First-principles data

Within DFT (r2SCAN), Mo at the Σ7 (0001) twist grain boundary in hcp Ru (1 solute atom per 1.33 nm²) (remark: not checked against measurements) is found to have a free-surface segregation energy from a substitutional site in bulk Ru (negative if bound) (solute left where the cleavage finds it) of -0.10 eV.